- GaBr2 (space group Cm, No. 8), at the lattice parameters of GaI2: rev-vdW-DF2 (remark: doubtful) average electron effective mass 2.50 m_e
- BiNbO4 (space group Cmc2_1, No. 36): PBEsol (remark: doubtful) average electron effective mass 0.77 m_e
- KBiSTe (space group R3m): HSE06 average electron effective mass 0.19 m_e
- ZrGeO4 (space group Cmmm, No. 65): r2SCAN average electron effective mass 0.40 m_e
- BaCa5ZrO8 (space group Immm, No. 71), at the lattice parameters of BaSr5ZrO8: r2SCAN average electron effective mass 0.48 m_e
- HfSnS2Se2 (space group P-3m1, No. 164): mTASK average electron effective mass 0.49 m_e
- C16F8I2 (space group P2_1/c, No. 14), pressure: 8 GPa: LDA average electron effective mass 2.04 m_e
- Ag3AsSe3 (space group R3c, No. 161), +1.5% isotropic strain within the (0001) plane: PBEsol (remark: doubtful) average electron effective mass 0.39 m_e
- C18H8N4O2 (space group C2/m): HSE06+D3(BJ) average electron effective mass 1.36 m_e
- BiTlF6 (space group Fm-3m, No. 225), +1.2% axial strain in the [001] direction: r2SCAN average electron effective mass 0.43 m_e
- Ca4Bi2O (space group I4/mmm, No. 139), [001]–[100] shear strain: +3.6%: r2SCAN average electron effective mass 0.24 m_e
- Zn3InBiSe6 (space group R3, No. 146): vdW-DF2 average electron effective mass 0.22 m_e
- RbYO2 (space group R-3m, No. 166): LDA average electron effective mass 0.55 m_e
- KCuBi2O2S2 (space group P-4m2): r²SCAN+D3(BJ) average electron effective mass 0.24 m_e
- GeBi2Te4 (space group R-3m), -1.2% uniaxial strain along [11-20]: TASK average electron effective mass 0.21 m_e
- rutile SnO2 (space group P42/mnm), -2.25% biaxial strain in the (100) plane: LDA average electron effective mass 0.21 m_e; vs experimental value: unstrained SnO2 (P42/mnm): electron mass 0.3 m_e (density-of-states)
- C2H12In2N2 (space group P2_1/c, No. 14): MVS average electron effective mass 0.94 m_e
- CaTa2O6 (space group P4/mmm): revTPSS (remark: doubtful) average electron effective mass 0.41 m_e
- C5N4 (space group R3c, No. 161), (11-20) in-plane biaxial strain of +3%, no out-of-plane cell relaxation: r²SCAN+D3(BJ) (remark: doubtful) average electron effective mass 2.30 m_e
- ordered In0.75Ga0.25As0.75Sb0.25 (space group Amm2, No. 38): HSE06 average electron effective mass 0.02 m_e
- Ga8P7Sb (space group I-42m), +0.8% biaxial strain in the (001) plane: r2SCAN average electron effective mass 0.35 m_e
- CsIF6 (space group R-3m, No. 166): AM05 (remark: doubtful) average electron effective mass 2.83 m_e
- CH7Ga3O (space group P-1, No. 2), -2.4% isotropic strain within the (010) plane: r²SCAN+D3(BJ) (remark: doubtful) average electron effective mass 3.54 m_e
- K2MgZrSe3S (space group C2/m), C2/m order with 50% unlike pairs: r2SCAN (remark: doubtful) average electron effective mass 0.54 m_e
- ordered Mg0.25Cd0.5Zn0.25Te (space group R3m, No. 160), -1.5% isotropic strain within the (0001) plane: PBEsol average electron effective mass 0.09 m_e
- KAuCdS2 (space group P2/c, No. 13): HSE06 average electron effective mass 0.41 m_e
- BaZrN2 (space group P4/nmm, No. 129), +3% strain along the [001] axis, no transverse cell relaxation: r2SCAN average electron effective mass 0.34 m_e
- CH4N2S (space group P-42_1m, No. 113): HSE12s average electron effective mass 1.62 m_e
- Bi2WO6 (space group Aea2, No. 41): PBEsol (remark: doubtful) average electron effective mass 1.34 m_e
- Al5NPAs3 (space group Imm2, No. 44), at the lattice parameters of Ga5NPAs3: r2SCAN average electron effective mass 0.23 m_e
- LaKF4 (space group P4/mmm, No. 123), at the lattice parameters of LaAgF4: HSE06 average electron effective mass 0.76 m_e
- Cd2Mg4S5Se (space group P3m1), +1.5% shear strain between [11-20] and [0001]: PBEsol average electron effective mass 0.21 m_e